Computed values

Calculations on TbTh2Al6 (P6/mmm) with DFT-r2SCAN yield a cell volume per atom of 22.5 Å^3/atom.
Calculations on an AlWO4(20-1) slab (#12) with DFT-r2SCAN yield a surface energy γ of 1.00 J m-2.